Calculated properties

At the GGA-PBEsol level, cubic NbNi4Al (No. 216) shows a Hill-averaged Poisson ratio of 0.316, an aggregate compressional wave velocity V_P of 6.441 km s⁻¹, a transverse acoustic velocity v_T in polycrystalline form of 3.344 km s⁻¹ and a Debye temperature from elastic constants of 485.7 K.
At the r²SCAN level, cubic Cs2ThI6 (No. 225) shows a Hill-averaged Poisson ratio of 0.278, an aggregate compressional wave velocity V_P of 1.843 km s⁻¹, a transverse acoustic velocity v_T in polycrystalline form of 1.021 km s⁻¹ and a Debye temperature from elastic constants of 91.86 K.
According to HISS, SrAg5 (F-43m) has a Hill-averaged Poisson ratio of 0.390, an aggregate compressional wave velocity V_P of 3.114 km s⁻¹, a transverse acoustic velocity v_T in polycrystalline form of 1.322 km s⁻¹ and a Debye temperature from elastic constants of 159.7 K.
At the SOGGA level, KBaBi (F-43m) shows a Hill-averaged Poisson ratio of 0.303, an aggregate compressional wave velocity V_P of 2.581 km s⁻¹, a transverse acoustic velocity v_T in polycrystalline form of 1.371 km s⁻¹ and a Debye temperature from elastic constants of 126.7 K.